First-principles data

* ZnPdYCa in Amm2: r2SCAN quadrupole coupling size (Zn) 13.7 MHz, highest NQR line (Zn) 3.74 MHz